Compound  Symmetry  Case  Method  Remark  Result  observed
α-Ta2C  P-3m1  -1% biaxial strain in the (0001) plane  MS2  -  DOS near EF (about ±0.2 eV) 0.221 states/eV per atom; strain energy per atom 5.376 meV/atom; ⟨σ∥⟩ (tension positive) -6.103 GPa  -
TaReS2Se2  P-6m2  -  LDA (VWN)  -  DOS near EF (about ±0.2 eV) 0.737 states/eV per atom  -
cubic perovskite SrNbO3  Pm-3m, no. 221  +1.5% biaxial strain in the (110) plane  rSCAN  -  DOS near EF (about ±0.2 eV) 0.254 states/eV per atom  -
niobium molybdenum nitride NbMoN2  P-6m2, no. 187  -  DFT-r2SCAN  -  DOS near EF (about ±0.2 eV) 0.499 states/eV per atom; mean magnitude of the group velocity on the Fermi surface 3.700 10⁵ m/s  -
Ba2AsVO6  P4/mmm  on the lattice of Ba2SbVO6  DFT-r2SCAN  -  DOS near EF (about ±0.2 eV) 0.173 states/eV per atom; near-EF spin polarization 54.51 %; maximum atom-resolved spin moment 0.430 Bohr magnetons  -
intermetallic CoFe  Cmmm, no. 65  -3% biaxial strain in the (001) plane, other dimensions held  DFT-PBE  -  DOS near EF (about ±0.2 eV) 0.890 states/eV per atom; near-EF spin polarization -60.72 %; maximum atom-resolved spin moment 2.521 Bohr magnetons; strain energy per atom 32.66 meV/atom; ⟨σ∥⟩ (tension positive) -16.15 GPa  unstrained Fe0.5Co0.5 (B2, Pm-3m): ordered moment = 3 μB (for Fe, ordered alloy, approximate value, polarised neutron diffraction)
SbNbS4  P-6m2, no. 187  -  r2SCAN+rVV10  -  DOS near EF (about ±0.2 eV) 0.617 states/eV per atom  -
ZrSnTe4  -  sheet  DFT-PBEsol  -  DOS near EF (about ±0.2 eV) 0.319 states/eV per atom  -
ordered HgGaSe1.5Te0.5  P3m1, no. 156  -  DFT (LDA)  -  DOS near EF (about ±0.2 eV) 0.275 states/eV per atom  -
HfTaSe4  -  sheet, -1% uniaxial strain in its plane, at right angles to a shortest lattice vector  DFT-PBE  -  DOS near EF (about ±0.2 eV) 0.368 states/eV per atom; strain energy per atom 0.896 meV/atom; uniaxial membrane stress (negative in compression) -0.745 N/m  -
NbSn2SSe5  -  sheet, +2% biaxial strain in its plane  DFT-PBE  -  DOS near EF (about ±0.2 eV) 0.227 states/eV per atom; strain energy per atom 6.615 meV/atom; mean in-plane stress (σxx + σyy)/2 (negative in compression) 1.287 N/m  -
TaW4  C2/m  -  DFT (LDA)  -  DOS near EF (about ±0.2 eV) 0.385 states/eV per atom  -
GeSSe  P3m1  +2% uniaxial strain along [11-20], other dimensions held  r2SCAN+rVV10  -  DOS near EF (about ±0.2 eV) 0.156 states/eV per atom  -
lead chromium oxide PbCrO3  Pm-3m, no. 221  -  TPSS  not the ground state  DOS near EF (about ±0.2 eV) 0.562 states/eV per atom; near-EF spin polarization 99.99 %; maximum atom-resolved spin moment 2.010 Bohr magnetons  ordered moment = 1.9 μB (for Cr, 4.2 K)
intermetallic IrAl4  C2/m, no. 12  at 10 GPa  WC  -  DOS near EF (about ±0.2 eV) 0.304 states/eV per atom  -
gold copper antimonide AuCuSb  P4/nmm, no. 129  -  PW91  -  DOS near EF (about ±0.2 eV) 0.329 states/eV per atom  -
lithium bromide Li2Br3  R-3c, no. 167  -  DFT-PBE  -  DOS near EF (about ±0.2 eV) 1.040 states/eV per atom  -
strontium titanium oxide SrTiO2  R3m, no. 160  -  DFT-r2SCAN  -  DOS near EF (about ±0.2 eV) 0.780 states/eV per atom; mean magnitude of the group velocity on the Fermi surface 1.959 10⁵ m/s; maximum atom-resolved spin moment 0.001 Bohr magnetons  -
bcc Nb  -  -  DFT-PBE  -  DOS near EF (about ±0.2 eV) 1.537 states/eV per atom; mean magnitude of the group velocity on the Fermi surface 5.578 10⁵ m/s  -
Pt2Pd3RuSi3  Pm  -2.25% uniaxial strain along [100], other dimensions held  revTPSS  -  DOS near EF (about ±0.2 eV) 0.397 states/eV per atom  -
Fe2AsI  -  2D sheet, +1% uniaxial strain in its plane, at right angles to a shortest lattice vector  DFT-PBEsol  -  DOS near EF (about ±0.2 eV) 0.612 states/eV per atom; near-EF spin polarization -10.51 %; maximum atom-resolved spin moment 2.544 Bohr magnetons  -
BaAu4Sb2  R-3m  -  RPBE+D3  -  DOS near EF (about ±0.2 eV) 0.248 states/eV per atom  -
zinc-blende GaBi  -  -  DFT-PBEsol  -  DOS near EF (about ±0.2 eV) 0.106 states/eV per atom  -
molybdenum rhenium sulfide MoReS6  P4/m, no. 83  at 2 GPa  RPBE+SOC  -  DOS near EF (about ±0.2 eV) 0.351 states/eV per atom  -
intermetallic AgIn3  I4/mmm, no. 139  -  DFT (LDA)  -  DOS near EF (about ±0.2 eV) 0.409 states/eV per atom; mean magnitude of the group velocity on the Fermi surface 12.79 10⁵ m/s  -
ordered ReS0.5Se1.5  P3m1, no. 156  on the lattice of W2SSe3  rev-vdW-DF2  -  DOS near EF (about ±0.2 eV) 0.836 states/eV per atom  -
thorium rhodium silicide ThRh2Si2  I4/mmm, no. 139  +2.4% biaxial strain in the (100) plane  r2SCAN+rVV10  -  DOS near EF (about ±0.2 eV) 0.490 states/eV per atom; strain energy per atom 16.88 meV/atom; ⟨σ∥⟩ (tension positive) 6.404 GPa  -
ZnGeP2  I-42d, no. 122  on the lattice of SnGeP2  DFT-PBEsol  -  DOS near EF (about ±0.2 eV) 0.261 states/eV per atom  -
AlB2-type HfB2  P6/mmm, no. 191  +2.4% biaxial strain in the (0001) plane  DFT (LDA)  -  DOS near EF (about ±0.2 eV) 0.109 states/eV per atom; strain energy per atom 20.67 meV/atom; ⟨σ∥⟩ (tension positive) 14.06 GPa  -
intermetallic LaMn2Ag3  P6/mmm, no. 191  -  DFT-r2SCAN  -  DOS near EF (about ±0.2 eV) 0.596 states/eV per atom; near-EF spin polarization -19.29 %; maximum atom-resolved spin moment 3.974 Bohr magnetons  -
Hg2PbP2  Cmcm  -  LAK  doubtful  DOS near EF (about ±0.2 eV) 0.266 states/eV per atom  -
SiC  P3m1  -  DFT-PBE  -  DOS near EF (about ±0.2 eV) 0.224 states/eV per atom  -